DFT results

NiAl (CsCl structure) Σ3 (111)[1-10] STGB containing S substituted for Al, solute coverage of 1.76 nm⁻²; r2SCAN meta-GGA (remark: not checked against measurements); minimum E_seg with respect to an equivalent bulk NiAl site (negative if bound) -0.96 eV